DFT results

Crystal  Case  Theory  Remark  Result
amorphous SiO2 with 4.1 OH/nm²  reaction O-[C10H23Si]* + Ru(EtCp)2 → O-Ru(EtCp)* + [C10H23Si]EtCp (Ru(EtCp)2 = bis(ethylcyclopentadienyl)ruthenium) at a full inhibitor layer of (dimethylamino)dimethyl(octyl)silane (bound by SiMe2(nOct)(NMe2) + H* → SiC10H23* + C2H7N; 2.8 per nm²), less one molecule per cell,, 1.45 nm² supercell  HSE06-D3(BJ)//r2SCAN+rVV10  not checked against measurements; from a constrained structure, not a true saddle; one patch of a glass that a learned potential made; the reference layer relaxed to a lower form; the slab has a lower form  TS energy relative to separated reactants 4.93 eV; reaction barrier from the adsorbed state 5.82 eV
amorphous HfO2 with 6.7 OH/nm²  reaction Hf(NMe2)4 → HfC8H24N4(H)* (in which the surface's O-H bond parts, with what it took from the surface in brackets; Hf(NMe2)4 = tetrakis(dimethylamido)hafnium) at a full inhibitor layer of imidazole (bound by imidazole + OH* → C3H3N2* + H2O; 3.3 per nm²), 1.19 nm² supercell  rev-vdW-DF2//r2SCAN+rVV10  not checked against measurements; from a constrained structure, not a true saddle; one patch of a glass that a learned potential made; the true top may be higher  TS energy relative to separated reactants -0.92 eV
bare W(110)  reaction AlCl3 → AlCl2* + Cl* at a full inhibitor layer of aniline (bound by aniline → C6H6N* + ½ H2; 2.7 per nm²), less one molecule per cell,, 1.48 nm² cell  optB88-vdW//r2SCAN+rVV10  not checked against measurements  TS energy relative to separated reactants -2.97 eV; reaction barrier from the adsorbed state 0.13 eV; ΔE_rxn (separated reactants → adsorbed products) -3.03 eV
Ru(0001) (clean surface)  reaction [C4H9S]* + Al(iBu)3 → iBu* + [C4H9S]Al(iBu)2 (Al(iBu)3 = triisobutylaluminium) at a full inhibitor layer of butanethiol (bound by BuSH → C4H9S* + ½ H2; 5.7 per nm²), 1.57 nm² supercell  rev-vdW-DF2//r2SCAN+rVV10  not checked against measurements; a surface atom is drawn up, over an unknown barrier; an inhibitor lifts off the surface, over an unknown barrier; from a constrained structure, not a true saddle  TS energy relative to separated reactants 4.88 eV; reaction barrier from the adsorbed state 5.49 eV